According to HSE06 on r2SCAN geometries, a Zn atom (bonded to 4 O at 1.98 to 2.10 Å) in amorphous InGaZnO4 (cooled at 3 K/ps) (defect-free, quenched sample 4) (remark: such values missed their lab check; a learned potential made the glass) has a nuclear quadrupole coupling constant C_Q of ⁶⁷Zn of -23.8 MHz.

According to ωB97M-V/C-PCM//B3LYP-D4, Si–O bond cleavage in Si(OH)F2-OH by F⁻ in aqueous solution (3 extra explicit H2O, [etchant] = 1 M, associative pathway) (remark: this method missed its lab check) has a ΔG(separated reactants → adduct IM3) at 25 °C of 14.4 kJ/mol and a ΔG(isolated reactants → Si–O cleavage TS4) at 25 °C of 16.7 kJ/mol.